DFT results

Formula; Space group; Case; Method; Remark; Result
ZnCd2SeTe2; #156; -; DFT-LDA; -; "elastic stiffness c44 15.09 GPa; Hill-averaged Poisson ratio 0.354; longitudinal acoustic velocity (polycrystalline average) 3.479 km/s; speed of sound (shear waves, polycrystal) 1.652 km/s; elastic-constant Debye temperature TD 179.8 K"
Ca3Zn3BiSb2H3; #146; -; DFT (PBEsol); -; εs 23.4
cesium zinc iodide CsZnI3; #36; under an applied pressure of 1.5 GPa; DFT (PBEsol); without LO-TO splitting; ω_max(Γ) 203 cm-1
Li3YSc2S3Te3; #157; -; DFT (PBEsol); -; εs 14.7
HfZrMoGa intermetallic; #99; -; vdW-DF3-opt2; -; "average DOS within approximately ±0.2 eV of the Fermi level 0.617 states/eV per atom; average Fermi velocity 3.972 10⁵ m/s"
beta-InSe; P63/mmc; -; HSE06+D3; -; cell volume per atom 30.3 Å³/atom
CdGe2ZnO4; #6; -; SCAN+rVV10; -; E_form -1.34 eV per atom
Hf3S3Se2Te; #156; +1.5% equibiaxial strain in (0001); r2SCAN+D3(BJ)-ATM; -; cell volume per atom 25.4 Å³/atom
indium aluminum nitride InAl2N3; #164; -; PET-OMat-S (machine-learned potential); -; "Tr(κL)/3 at 300 K 10.09 W/m-K; 300 K lattice thermal conductivity (LTC) transverse to the c axis 10.85 W/m-K; c-axis lattice thermal conductivity at 300 K 8.566 W/m-K; lattice thermal conductivity (κxx + κyy + κzz)/3 at 300 K with one isotope per element 10.10 W/m-K"
Sr3Zn4 intermetallic; #71; -; HSE06 hybrid DFT; -; calculated Eg 0.00 eV
SrPb3O4; Pm; -; HSE06 hybrid DFT; -; calculated Eg 2.70 eV
Sr3SeTe2; P-3m1; -; DFT (PBEsol); -; calculated Eg^dir 2.268 eV